Simulation summary

Q: What does PBEsol on r²SCAN+rVV10 geometries give for a free-standing ZrO2 slab (parent phase: tetragonal P42/nmc, orientation: (101), cation layers: 6) (orientation indexed to a 3.6 × 3.6 × 5.2 Å cell, each surface covered with 2 H2O, 1 substitutional Sr at Zr sites with 1 vacant O site in each 45 Å² lateral cell, dopants in the middle of the slab) (remark: not checked against measurements; includes a rearrangement of a face; sensitive to the arrangement of H)?
A: The magnitude of the doping-induced change in the vacuum-level step is 0.16 eV.

Q: What does r²SCAN on r²SCAN+rVV10 geometries give for a free-standing ZrO2 slab (parent phase: tetragonal P42/nmc, orientation: (101), cation layers: 6) (orientation indexed to a 3.6 × 3.6 × 5.2 Å cell, each surface covered with 2 H2O, 2 substitutional La at Zr sites with 1 vacant O site in each 45 Å² lateral cell, dopants in the middle of the slab) (remark: not checked against measurements; sensitive to the arrangement of H)?
A: The magnitude of the doping-induced change in the vacuum-level step is 0.19 eV.